Simulation summary

We ran DFT (r2SCAN) on Be3CdCu3S7 [R3m, No. 160] and found that its formation energy is -0.67 eV per atom.